DFT results

Ta6V7 (R-3m, no. 166), boron interstitial (B_i) | DFT-r2SCAN | binding energy of a single interstitial B atom: -0.03 eV | volume change on inserting one B atom: 8.8 Å3 | total magnetic moment of the cell with one extra B atom relative to the pristine cell: 0.00 μB
N3Ti4Zn (P6_3/mmc, no. 194), boron interstitial (B_i) | DFT-r2SCAN | binding energy of a single interstitial B atom: 0.96 eV | volume change on inserting one B atom: -2.9 Å3 | total magnetic moment of the cell with one extra B atom relative to the pristine cell: 0.00 μB
Ti7SiN8 (Fm-3m), interstitial B | DFT-r2SCAN (remark: with the framework broken) | binding energy of a single interstitial B atom: -2.92 eV
BeGaIr2 (Fm-3m, no. 225), boron interstitial (B_i) | DFT-r2SCAN | binding energy of a single interstitial B atom: -1.78 eV | volume change on inserting one B atom: 10.5 Å3 | total magnetic moment of the cell with one extra B atom relative to the pristine cell: 0.00 μB
CNb2 (P-3m1, no. 164), boron interstitial (B_i) | DFT-r2SCAN | binding energy of a single interstitial B atom: 0.60 eV | volume change on inserting one B atom: 5.7 Å3 | total magnetic moment of the cell with one extra B atom relative to the pristine cell: 0.00 μB
Ni7PtSi8 (P-1, no. 2), boron interstitial (B_i) | DFT-r2SCAN (remark: with the framework broken) | binding energy of a single interstitial B atom: -2.08 eV
AgIn8La2 (P4/mmm, no. 123), boron interstitial (B_i) | DFT-r2SCAN | binding energy of a single interstitial B atom: -1.93 eV | volume change on inserting one B atom: 3.4 Å3 | total magnetic moment of the cell with one extra B atom relative to the pristine cell: 0.00 μB
Al3Pt9Sm2 (C2/c, no. 15), boron interstitial (B_i) | DFT-r2SCAN (remark: 4f moments left out) | binding energy of a single interstitial B atom: -0.21 eV | volume change on inserting one B atom: 8.5 Å3 | total magnetic moment of the cell with one extra B atom relative to the pristine cell: 0.00 μB
CHf4N (I4_1md, no. 109), boron interstitial (B_i) | DFT-r2SCAN | binding energy of a single interstitial B atom: 0.27 eV | volume change on inserting one B atom: 3.4 Å3 | total magnetic moment of the cell with one extra B atom relative to the pristine cell: 0.00 μB
Al2B6Fe21 (Fm-3m, no. 225), native boron interstitial (B_i) | DFT-r2SCAN | binding energy of a single interstitial B atom: -0.48 eV | volume change on inserting one B atom: 4.6 Å3 | total magnetic moment of the cell with one extra B atom relative to the pristine cell: 0.42 μB
Co7Mn (Fm-3m, no. 225), boron interstitial (B_i) | DFT-r2SCAN | binding energy of a single interstitial B atom: -0.59 eV | volume change on inserting one B atom: 6.9 Å3 | total magnetic moment of the cell with one extra B atom relative to the pristine cell: -1.42 μB
IrSi64 (R-3m, no. 166), boron interstitial (B_i) | DFT-r2SCAN (remark: with one Si atom pushed out of its site, with the framework broken) | binding energy of a single interstitial B atom: -1.68 eV